r²SCAN run on Na2AsPS4 (P1), +1% [001] uniaxial strain finished: d_max from As to its first coordination shell = 2.354 Å
HSE run on Mg2Sn2P3As (C2), ε_biax = +0.75% in the (001) plane finished: d_max from As to its first coordination shell = 2.628 Å, (001) out-of-plane strain = -0.660 %
HSE run on GaAl3As2PSb (Pm), ε_biax = -0.5% in the (001) plane finished: d_max from As to its first coordination shell = 2.516 Å, (001) out-of-plane strain = 0.248 %
HSE run on AlIn3P2AsSb (P1), +1% uniaxial strain along [010] finished: d_max from As to its first coordination shell = 2.678 Å, mean lateral strain ε_lat = -0.335 %